{"formula": "TlAg16Ga7B8Se32", "sg": "#82", "xc": "HSE06 hybrid DFT", "cell volume per atom [Å3/atom]": 22.3}